r2SCAN predicts that the (11-20) Co₃PdNi₂ surface in P3m1, No. 156 (7.6 Å film) has a surface energy of 2.05 J/m2.
HSE06 predicts that the (110) Hf₃MnIr₂ surface in P4/mmm, No. 123 (6.9 Å film) (remark: doubtful: it includes the strain energy of another functional's geometry) has a surface energy of 1.44 J/m2.
r2SCAN predicts that a (001)-oriented surface of lithium oxide (Li₂O) in P4₂/mnm, No. 136 (10.7 Å film) has a surface energy of 1.30 J/m2.
PBEsol gives the (010) Sc₃InGaN₅ surface in Imm2, No. 44 (9.0 Å film) a surface energy of 1.06 J/m2.
PET-MAD-S 1.6 (machine-learned potential) predicts that the (110) TiPt surface in P4/mmm, No. 123 (9.8 Å film) has a surface energy of 2.19 J/m2.
LDA (VWN) predicts that the (010) surface of GaAlNSb in Cc (11.2 Å film) (remark: doubtful: it includes the strain energy of another functional's geometry) has a surface energy of 0.75 J/m2.
WC predicts that the (100) TaVO₅ surface in P4/n, No. 85 (6.8 Å film) (remark: doubtful: it includes the strain energy of another functional's geometry) has a surface energy of 0.60 J/m2.
EAM (force field) gives the (11-20) Co₂PdNi₄ surface in R-3m, No. 166 (3.8 Å film) a surface energy of 2.02 J/m2.
r2SCAN predicts that the (111) beta-magnesium silicide surface (3.7 Å film) has a surface energy of 0.72 J/m2.
PBEsol predicts that the (101) surface of Co3Si in I4/mcm (8.0 Å film) has a surface energy of 2.30 J/m2.
r2SCAN predicts that the (010) In₃Al₂P₄As surface in Imm2, No. 44 (6.1 Å film) (remark: doubtful: it includes the strain energy of another functional's geometry) has a surface energy of 0.86 J/m2.
r2SCAN+SOC gives the (10-10) LaPdAg₂In₄ surface in R-3m, No. 166 (4.0 Å film) (remark: doubtful: it includes the strain energy of another functional's geometry) a surface energy of 0.94 J/m2.
r2SCAN+SOC predicts that the (0001) surface of MgPd6Ga8 in R-3 (10.3 Å film) (remark: doubtful: it includes the strain energy of another functional's geometry) has a surface energy of 1.22 J/m2.
r2SCAN gives a (001)-oriented surface of ferrous pseudobrookite (iron dititanate) (5.0 Å film) a surface energy of 1.41 J/m2.
LDA (VWN) predicts that the (101) RuPt₅ surface in P4/mmm, No. 123 (8.0 Å film) (remark: doubtful: it includes the strain energy of another functional's geometry) has a surface energy of 2.55 J/m2.
PBEsol predicts that the (001) LiBeN surface in P2₁/c, No. 14 (7.1 Å film) has a surface energy of 2.58 J/m2.
r2SCAN+SOC gives a (100)-oriented surface of barium trisulfide (BaS₃) in Aea2, No. 41 (3.4 Å film) a surface energy of 0.33 J/m2.
PBEsol+SOC predicts that the (11-20) Eu₂O₂S surface in P-3m1, No. 164 (3.8 Å film) has a surface energy of 0.97 J/m2.
PBEsol predicts that the (010) Ge₆TeSe₅ surface in Cm, No. 8 (11.9 Å film) has a surface energy of 0.32 J/m2.
r2SCAN gives the (100) CaAg₃In surface in I4mm, No. 107 (6.2 Å film) a surface energy of 0.83 J/m2.
PBEsol gives the (001) surface of Ba2NbN3 in C2/c (19.7 Å film) a surface energy of 0.69 J/m2.
HSE06 gives the (100) In₄AlPAs₄ surface in I-4m2, No. 119 (8.4 Å film) a surface energy of 0.60 J/m2.
PBEsol+D3 gives the (100) Cu₂InGaSe₂Te₂ surface in C2, No. 5 (14.7 Å film) (remark: doubtful: it includes the strain energy of another functional's geometry) a surface energy of 0.83 J/m2.
r2SCAN+rVV10 predicts that the (11-20) surface of CoNi3Cu2 in P3m1 (4.9 Å film) (remark: doubtful: it includes the strain energy of another functional's geometry) has a surface energy of 2.61 J/m2.
HISS predicts that the (11-20) TaW₂MoP₄ surface in P-6m2, No. 187 (4.8 Å film) (remark: doubtful: it includes the strain energy of another functional's geometry) has a surface energy of 2.48 J/m2.
r2SCAN predicts that the (10-11) surface of Ga2Al3 in R-3m (7.5 Å film) has a surface energy of 0.72 J/m2.
mBEEF gives the (010) Tl₄InI₅ surface in Immm, No. 71 (13.7 Å film) (remark: doubtful: it includes the strain energy of another functional's geometry) a surface energy of 0.08 J/m2.
MACE-MPA-0 (machine-learned potential) gives the (010) Ti₆MoCo₅ surface in Cmmm, No. 65 (12.5 Å film) a surface energy of 2.07 J/m2.
LDA (VWN) gives the (001) W₂Mo surface in Cmcm, No. 63 (8.9 Å film) (remark: doubtful: it includes the strain energy of another functional's geometry) a surface energy of 3.53 J/m2.
r2SCAN predicts that the (100) Ba₂SbSnP surface in P2₁/m, No. 11 (22.1 Å film) has a surface energy of 0.30 J/m2.
r2SCAN predicts that the (11-20) Sc₄PtNi₂Au surface in R-3m, No. 166 (11.4 Å film) has a surface energy of 1.32 J/m2.
BEEF-vdW gives a (111)-oriented surface of tricopper silicide (Cu₃Si) in Pm-3m, No. 221 (10.4 Å film) (remark: doubtful: it includes the strain energy of another functional's geometry) a surface energy of 1.03 J/m2.